According to DFT-LDA, SiSe2 in Ibam has a median energy of the optical transitions of 5.976 eV.

According to rev-vdW-DF2, monoclinic YInCl6 (yttrium indium chloride) in C2, no. 5 has a median energy of the optical transitions of 8.172 eV.

At the HLE17 level, cubic LaInO3 (lanthanum indium oxide) in Pm-3m, no. 221 (remark: doubtful) shows a median energy of the optical transitions of 5.323 eV.

According to mBJ, orthorhombic CuHg2AlTe4 (copper mercury aluminum telluride) in Pmn2_1, no. 31 has a median energy of the optical transitions of 3.783 eV.

According to BEEF-vdW, orthorhombic Ca2CdZnSe4 (calcium cadmium zinc selenide) in Amm2, no. 38 has a median energy of the optical transitions of 4.963 eV and an energy relative to the I-42m order of 8.941 meV/atom.

At the r²SCAN+D3(BJ) level, rhombohedral SiNH6F in R3m, no. 160 (at 0.5 GPa) shows a median energy of the optical transitions of 10.84 eV.

According to DFT (PBEsol), cubic Sr2HfPtO6 (strontium hafnium platinum oxide) in Fm-3m, no. 225 (at 5 GPa) has a median energy of the optical transitions of 7.248 eV.

According to HSE06+BSE, tausonite (SrTiO3) (+1.5% shear strain between [001] and [110]) has a median energy of the optical transitions of 5.874 eV.

According to LAK, MgAl2SnO6 in P-3m1 has a median energy of the optical transitions of 11.30 eV.

At the DFT (r2SCAN) level, Y2Ga4ScAlN8 in Amm2 shows a median energy of the optical transitions of 6.448 eV.

According to TASK, HfZr2TiO8 in I4/mmm has a median energy of the optical transitions of 8.520 eV.

At the N12-SX level, KBaHgSb in P-43m shows a median energy of the optical transitions of 2.351 eV.

According to GW (G₀W₀@r²SCAN), RbScGaF7 in Amm2 has a median energy of the optical transitions of 17.86 eV.

According to DFT (r2SCAN), orthorhombic LiMnO4 (lithium manganese oxide) in Cmcm, no. 63 has a median energy of the optical transitions of 4.263 eV.

At the DFT (r2SCAN) level, double perovskite Ca3WO6 (+2.4% uniaxial strain along [100]) shows a median energy of the optical transitions of 8.293 eV, an energy relative to the unstrained cell of 3.653 meV/atom and a uniaxial stress, positive in tension of 4.003 GPa.

At the r²SCAN+D4 level, trigonal In2Al4PSb5 in P3m1, no. 156 shows a median energy of the optical transitions of 3.797 eV.

According to TASK, orthorhombic Cd2La3YO8 (cadmium lanthanum yttrium oxide) in Amm2, no. 38 has a median energy of the optical transitions of 9.091 eV.

According to rev-vdW-DF2, ScCl3 in Pmmn (on the lattice of YCl3) has a median energy of the optical transitions of 6.353 eV.

According to G0W0+BSE, monoclinic LaAlSe2 (lanthanum aluminum selenide) in Cm, no. 8 (at 1.5 GPa) has a median energy of the optical transitions of 3.505 eV.

At the HSE06+BSE level, monoclinic Mg2Cd2S2TeSe in Pm, no. 6 shows a median energy of the optical transitions of 5.083 eV.

According to rev-vdW-DF2, hexagonal N in P6_3/mmc, no. 194 has a median energy of the optical transitions of 10.99 eV.

According to LAK, cubic antiperovskite Ca3GeO in Pm-3m, no. 221 (at 3 GPa) has a median energy of the optical transitions of 2.381 eV.

At the DFT (r2SCAN) level, orthorhombic Pb2SnHf3O9 (lead tin hafnium oxide) in Cmmm, no. 65 (on the lattice of Pb2SnTi3O9) shows a median energy of the optical transitions of 6.953 eV.

At the DFT (PBEsol) level, Mg2PbZnTe4 in Pm shows a median energy of the optical transitions of 3.708 eV.

According to DFT (PBEsol), tetragonal HfTiGe2O8 in I-4, no. 82 has a median energy of the optical transitions of 7.173 eV.

At the DFT (r2SCAN) level, trigonal PtTl2F6 (platinum thallium fluoride) in P-3m1, no. 164 (+1.5% uniaxial strain along [1-100]) shows a median energy of the optical transitions of 7.172 eV, an energy relative to the unstrained cell of 0.243 meV/atom and a uniaxial stress, positive in tension of 0.482 GPa.

At the rMS-RPBEl level, Pb2AlTaO6 in P4/mmm (on the lattice of Pb2FeTaO6) shows a median energy of the optical transitions of 5.848 eV.

According to DFT (PBEsol), monoclinic LiSeAsS in Cm, no. 8 (-1% biaxial strain in the (100) plane) has a median energy of the optical transitions of 1.043 eV.

At the DFT (PBEsol) level, orthorhombic Al2Se3 (aluminum selenide) in Pna2_1, no. 33 shows a median energy of the optical transitions of 4.734 eV.

At the DFT (PBEsol) level, monoclinic K2Zr2O5 (potassium zirconium oxide) in C2/m, no. 12 shows a median energy of the optical transitions of 8.334 eV.

According to hybrid DFT (HSE06), Cu2InBSe4 in Aem2 has a median energy of the optical transitions of 4.862 eV.

According to TASK, Al3B3N3SbP2 in P31m (+1.5% biaxial strain in the (0001) plane) has a median energy of the optical transitions of 6.353 eV.